Simulation summary

InGaZnO$_4$ (amorphous, low density, 5.24 g/cm³), O atom (bonded to 1 In, 1 Ga and 1 Zn; 3.16 Å from the defect) at an O vacancy holding two H (charge 0; as two H on metals; the missing O was bonded to 2 In and 2 Zn; nearest metals In at 1.9 Å, In at 2.2 Å, Zn at 2.3 Å, Zn at 2.3 Å and Ga at 3.4 Å)
functional: r2SCAN meta-GGA
remark: not checked against measurements; a learned potential made the glass; with the core hole its sign may differ
initial-state O 1s core-level shift (CLS) from the mean O binding energy in the defect-free film: -0.14 eV
defect-induced initial-state shift in the O 1s binding energy of the same atom: -0.09 eV